ionizing collision of an electron with a free CHClI molecule producing CClI + H⁺ + 2e | CCSD(T)//ωB97X-D3(BJ) (remark: not checked against measurements) | thermochemical threshold energy at 0 K: 17.31 eV
gas-phase ion-pair formation e⁻ + SiMe2(NHSiMe3) → SiMe2⁻ + NHSiMe3⁺ (rearranged) + e⁻ | CCSD(T)//ωB97X-D3(BJ) (remark: not checked against measurements) | thermochemical threshold energy at 0 K: 8.96 eV
neutral loss of O2CH on electron ionization of gaseous Cu(O2CH)2 (products: Cu(O2CH)⁺ + O2CH + 2 e⁻) | PBE0-D3(BJ)//ωB97X-D3(BJ) (remark: not checked against measurements) | thermochemical threshold energy at 0 K: 12.35 eV
gas-phase dissociative ionization e⁻ + YHEt2 → YEt2⁺ + H + 2 e⁻ | PBE0-D3(BJ)//ωB97X-D3(BJ) (remark: not checked against measurements) | thermochemical threshold energy at 0 K: 8.10 eV
dissociative ionization of gaseous SnH(OH)2 by electron impact to give SnH(OH) + OH⁺ + 2 e⁻ | r²SCAN-D4//ωB97X-D3(BJ) (remark: not checked against measurements) | thermochemical threshold energy at 0 K: 15.48 eV
the gas-phase dissociative electron attachment e⁻ + Mo(NtBu)2Cl2 → Mo(NtBu)Cl2⁻ + NtBu | r²SCAN-D4//ωB97X-D3(BJ) (remark: not checked against measurements; a ground state's spin is unsure) | thermochemical threshold energy at 0 K: 3.11 eV
gas-phase dissociative ionization e⁻ + CrO2HEt → CrO2Et⁺ + H + 2 e⁻ | PBE0-D3(BJ)//ωB97X-D3(BJ) (remark: not checked against measurements) | thermochemical threshold energy at 0 K: 11.17 eV
gas-phase dissociative electron attachment e⁻ + InHEt2 → InEt2⁻ + H | B2GP-PLYP-D3(BJ)//ωB97X-D3(BJ) (remark: not checked against measurements) | thermochemical threshold energy at 0 K: 1.62 eV
the gas-phase dissociative electron attachment e⁻ + RuF(CO)2 → RuF(CO)⁻ + CO | B2GP-PLYP-D3(BJ)//ωB97X-D3(BJ) (remark: not checked against measurements) | thermochemical threshold energy at 0 K: -0.02 eV
ionizing collision of an electron with a free CHFBrI molecule producing CHFBr + I⁺ + 2e | PBE0-D3(BJ)//ωB97X-D3(BJ) | thermochemical threshold energy at 0 K: 12.41 eV
the gas-phase dissociative ionization e⁻ + PhCOOH → C7H5O2⁺ (SMILES [O]C(=O)c1ccccc1) (rearranged) + H + 2 e⁻, parent molecule: benzoic acid | B2GP-PLYP-D3(BJ)//ωB97X-D3(BJ) (remark: this method's mean absolute error is over its lab check's limit) | thermochemical threshold energy at 0 K: 11.93 eV
gas-phase dissociative electron attachment e⁻ + Ta(NEtMe)3 → Ta(NEtMe)2 + NEtMe⁻ | r²SCAN-D4//ωB97X-D3(BJ) (remark: not checked against measurements) | thermochemical threshold energy at 0 K: 2.93 eV
the gas-phase dissociative ionization e⁻ + ZnCl(NEt2) → Zn(NEt2) + Cl⁺ + 2 e⁻ | PBE0-D3(BJ)//ωB97X-D3(BJ) (remark: not checked against measurements) | thermochemical threshold energy at 0 K: 17.59 eV
electron-attachment-induced cleavage of vapor-phase BF2I into neutral BFI and the atomic fluorine anion | CCSD(T)//ωB97X-D3(BJ) (remark: not checked against measurements) | thermochemical threshold energy at 0 K: 3.75 eV
gas-phase ion-pair formation e⁻ + P(OMe) → P⁻ + OCH3⁺ (rearranged) + e⁻ | CCSD(T)//ωB97X-D3(BJ) (remark: not checked against measurements) | thermochemical threshold energy at 0 K: 9.66 eV
Cl⁻ formation from gaseous CCl3I by electron-induced ion-pair dissociation, leaving CCl2I⁺ | CCSD(T)//ωB97X-D3(BJ) (remark: not checked against measurements) | thermochemical threshold energy at 0 K: 7.15 eV